First-principles data

crystal, space group, system, method, remark, defect formation energy [eV]
triclinic IrGeSe, P-1, "neutral Ge-on-Ir antisite defect, 36-atom supercell, elemental reference states", HSE06, doubtful: it includes the strain energy of another functional's geometry, 3.3
monoclinic MgCu2SiS2Se2, C2, "neutral Si-on-Mg antisite defect, 32-atom supercell, elemental reference states", r²SCAN, -, 4.2
K4Ta3BiO12, Im-3m, "neutral K vacancy, 40-atom cell, from the pure elements", SevenNet-0 (machine-learned potential), -, 3.8
rhombohedral titanium niobium aluminum carbide Ti3Nb2Al2C3, R-3m, "neutral C self-interstitial, 40-atom supercell, elemental reference states", PBEsol, -, 1.4
Zn8S3Se3Te2, P3m1, "neutral Zn vacancy (site 4 of 8), 48-atom cell, from the pure elements", HSE06, doubtful: it includes the strain energy of another functional's geometry, 3.8
tetragonal Pt-Au compound PtAu2, I4/mmm, "neutral Au self-interstitial, 27-atom host supercell, Pt-rich regime", PET-MAD-S 1.6 (machine-learned potential), -, 5.2
monoclinic Cd4HgS4Se, Cm, "neutral S vacancy (site 2 of 4), 30-atom supercell, elemental reference states", LDA, -, 2.8
ZnIn6GeN8, Pm, "neutral Ge-on-In antisite (site 6 of 6), 32-atom cell, from the pure elements", rev-vdW-DF2, doubtful: it includes the strain energy of another functional's geometry, -0.5
InBi4Se7, P-3m1, "neutral Bi vacancy (site 1 of 2), 36-atom cell, from the pure elements", SevenNet-0 (machine-learned potential), doubtful: it includes the strain energy of another functional's geometry, 1.3
tetragonal Pt-Pd compound Pt2Pd, I4/mmm, "neutral Pt vacancy, 27-atom host supercell, Pd-rich regime", LDA, doubtful: it includes the strain energy of another functional's geometry, 1.9
cubic Ta-Cu compound Ta3Cu, Pm-3n, "neutral Ta-on-Cu antisite defect, 32-atom host supercell, Ta-rich regime", PBEsol, -, -0.3
SOD-zinc oxide, -, "neutral O vacancy, 24-atom host supercell, Zn-rich regime", vdW-DF3-opt2, doubtful: it includes the strain energy of another functional's geometry, 0.9